DFT results

A neutral C vacancy defect (VC) (site 3 of 3) in GeSi5C5Sn (No. 8) (supercell of 36 atoms) was studied in DFT (PBEsol), where its calculated energy gap between occupied and unoccupied states equals 0.000 eV.
A neutral Al vacancy defect (VAl) (site 2 of 7) in Al7As4Sb3 (No. 160) (supercell of 42 atoms) was studied in DFT (PBEsol), where its calculated energy gap between occupied and unoccupied states equals 0.000 eV.
Within DFT (LDA), substitutional As on the N site (AsN) (next to 1 Al, 1 Ga and 2 In) in InGa2Al3N6 (No. 6) (1 out of 12) is found to have a calculated energy gap between occupied and unoccupied states of 0.086 eV.
A substitutional N atom (NC) in a sheet of C (1 out of 32) was studied in DFT (PBEsol), where its calculated energy gap between occupied and unoccupied states equals 0.000 eV.
Within DFT (PBEsol), substitutional Ir on the Pt site (IrPt) in ZrPtSi (No. 62) (Ir doping level: 25%) is found to have a calculated energy gap between occupied and unoccupied states of 0.000 eV.
Within r2SCAN+rVV10, substitutional Nb on the W site (NbW) in ordered W0.5Mo0.5SSe (No. 164) (1 out of 6) is found to have a calculated energy gap between occupied and unoccupied states of 0.000 eV.
hexagonal-diamond Ge (No. 194) (+1.2% biaxial strain in the (0001) plane) was studied in DFT (PBEsol), where its calculated energy gap between occupied and unoccupied states equals 0.000 eV.
Within DFT (PBEsol), Ge2BiSb3Te8 (No. 1) is found to have a calculated energy gap between occupied and unoccupied states of 0.000 eV.
Substitutional Cd on the In site (CdIn) in a sheet of ordered In0.5Ga0.5Se (1 out of 9) was studied in DFT (LDA), where its calculated energy gap between occupied and unoccupied states equals 0.000 eV.
Within DFT (r2SCAN), substitutional N on the O site (NO) (site 3 of 4) in TiO2(B) (No. 12) (N doping level: 6.25%) is found to have a calculated energy gap between occupied and unoccupied states of 1.187 eV.
Al substituting for Sn (site 1 of 3) in Sn3SiGe4 (Cm) (1 in 12) was studied in DFT (r2SCAN), where its calculated energy gap between occupied and unoccupied states equals 0.000 eV.
Within PBE+D3(BJ), a neutral Ga vacancy defect (VGa) (site 2 of 8) in ordered GaTe0.125Se0.875 (No. 156) (supercell of 48 atoms) is found to have a calculated energy gap between occupied and unoccupied states of 0.000 eV.
A neutral Si vacancy defect (VSi) (site 3 of 6) in ordered Ge0.4Si0.6 (No. 44) (supercell of 30 atoms) was studied in DFT (PBEsol), where its calculated energy gap between occupied and unoccupied states equals 0.000 eV.
Within DFT (r2SCAN), a neutral In vacancy (site 4 of 5) in In5P3Sb2 (Cm) (30-atom cell) is found to have a calculated energy gap between occupied and unoccupied states of 0.000 eV.
Within optB88-vdW, substitutional Sb on the S site (SbS) in Pb3S2Se (No. 164) (1 out of 8) is found to have a calculated energy gap between occupied and unoccupied states of 0.000 eV.
Ti7NiSi8 (No. 8) was studied in DFT (PBEsol), where its calculated energy gap between occupied and unoccupied states equals 0.000 eV.
As substituting for Se (next to 3 Sb) in a sheet of GeSb2Se4 (under +2.4% of biaxial strain in its plane, 25% As) was studied in hybrid DFT (HSE06), where its calculated energy gap between occupied and unoccupied states equals 0.000 eV.
Within RPBE, substitutional In on the Hg site (InHg) (next to 4 S) in ordered Cd0.6Hg0.4S0.8Se0.2 (No. 160) (In doping level: 12.5%) is found to have a calculated energy gap between occupied and unoccupied states of 0.000 eV.
Within rev-vdW-DF2, substitutional Ta on the W site (TaW) (next to 4 Se, 2 Te and 2 W) in ordered W0.75Mo0.25SeTe (No. 6) (1 out of 6) is found to have a calculated energy gap between occupied and unoccupied states of 0.000 eV.
Substitutional C on the N site (CN) (next to 1 In and 5 Sc) in ordered Sc0.75In0.25N (No. 65) (C doping level: 25%) was studied in DFT (PBE), where its calculated energy gap between occupied and unoccupied states equals 0.000 eV.
Within HSEsol, ordered Ga0.75Al0.25P0.75Sb0.25 (No. 156) is found to have a calculated energy gap between occupied and unoccupied states of 0.167 eV.
As substituting for Se (site 1 of 3) in Zn6S2Se3Te (P3m1) (1 in 9) was studied in DFT (LDA), where its calculated energy gap between occupied and unoccupied states equals 0.000 eV.
Substitutional Ge on the Bi site (GeBi) in Na3Bi (No. 225) (1 out of 8) was studied in PBE+D3(BJ), where its calculated energy gap between occupied and unoccupied states equals 0.000 eV.
Within hybrid DFT (HSE06), substitutional C on the N site (CN) (site 3 of 4) in ordered Sc0.25In0.75N (No. 6) (C doping level: 6.25%) is found to have a calculated energy gap between occupied and unoccupied states of 0.650 eV, a total magnetic moment per cell of 0.999 Bohr magnetons and a largest local magnetic moment (spin contribution) of 0.286 Bohr magnetons.
Substitutional Sn on the Bi site (SnBi) in LuBiAl2O6 (No. 146) (1 out of 4) was studied in HSE06@PBE, where its calculated energy gap between occupied and unoccupied states equals 1.101 eV, its total magnetic moment per cell equals 1 Bohr magnetons and its largest local magnetic moment (spin contribution) equals 0.270 Bohr magnetons.
Within HSE06@PBE, P substituting for Se (site 1 of 4) in SiSSe (P1) (25% P) is found to have a calculated energy gap between occupied and unoccupied states of 1.306 eV, a total magnetic moment per cell of 1 Bohr magnetons and a largest local magnetic moment (spin contribution) of 0.259 Bohr magnetons.
Substitutional Te on the As site (TeAs) (site 4 of 4) in ordered In0.4Al0.6As0.8Sb0.2 (No. 8) (1 out of 12) was studied in DFT (PBE), where its calculated energy gap between occupied and unoccupied states equals 0.000 eV.
Within DFT (PBE), a neutral Pb antisite on the S site (PbS) (site 1 of 2) in ordered PbS0.5Se0.25Te0.25 (No. 10) (supercell of 32 atoms) (remark: doubtful: the moment doesn't fit the electron count, so bands are partly filled on this k-mesh) is found to have a calculated energy gap between occupied and unoccupied states of 0.000 eV.
Substitutional Sb on the Se site (SbSe) in Hf2ZrS5Se (No. 156) (1 out of 4) was studied in r2SCAN+D3(BJ) (remark: doubtful: the moment doesn't fit the electron count, so bands are partly filled on this k-mesh), where its calculated energy gap between occupied and unoccupied states equals 0.000 eV.
Substitutional B on the Si site (BSi) in B20 FeSi (1 out of 16) was studied in DFT (PBEsol), where its calculated energy gap between occupied and unoccupied states equals 0.000 eV.
A neutral Bi vacancy in rhombohedral BiFeO3 (R3c) (30-atom cell) was studied in DFT (PBEsol), where its calculated energy gap between occupied and unoccupied states equals 0.000 eV.
Within RPBE, neutral N at an interstitial site (N_i) in ordered LiSbSe1.5S0.5 (No. 1) (supercell of 32 atoms) is found to have a calculated energy gap between occupied and unoccupied states of 0.000 eV.